Simulation summary

Ta-substituted InGaZnO₄ (R3m, 25% of the Zn sublattice, 3.1×10²¹ cm⁻³) (crystal with Ga and Zn in separate layers, periodic array of neutral dopants, at the undoped r2SCAN lattice, site symmetry m, no spin-orbit coupling) was studied in LAK on r²SCAN geometries (remark: not checked against measurements; another form is close in energy, and other methods may prefer it; the valence band edge is ill-defined), where its mean energy of the lowest majority-spin Ta d level in the conduction band (above the valence band edge) equals 3.27 eV, its bottom of the lowest majority-spin Ta d level in the conduction band (above the valence band edge) equals 3.09 eV, its top of the lowest majority-spin Ta d level in the conduction band (above the valence band edge) equals 3.42 eV, its filling of the lowest majority-spin Ta d level in the conduction band equals 100 % and its share on Ta of the lowest majority-spin Ta d level in the conduction band equals 71 %. Ta-substituted InGaZnO₄ (R3m, 25% of the In sublattice, 3.1×10²¹ cm⁻³) (crystal with Ga and Zn in separate layers, periodic array of neutral dopants, at the undoped r2SCAN lattice, no spin-orbit coupling) was studied in LAK on r²SCAN geometries (remark: not checked against measurements), where its mean energy of the lowest majority-spin Ta d level in the conduction band (above the valence band edge) equals 3.33 eV, its bottom of the lowest majority-spin Ta d level in the conduction band (above the valence band edge) equals 2.47 eV, its top of the lowest majority-spin Ta d level in the conduction band (above the valence band edge) equals 4.16 eV, its filling of the lowest majority-spin Ta d level in the conduction band equals 71 % and its share on Ta of the lowest majority-spin Ta d level in the conduction band equals 64 %.